Calculated properties

We ran r2SCAN on TiAu4 (I4/m) (+1% biaxial strain in the (001) plane) and found that its elastic strain energy is 0.862 meV/atom and its ⟨σ∥⟩ (tension positive) is 0.855 GPa.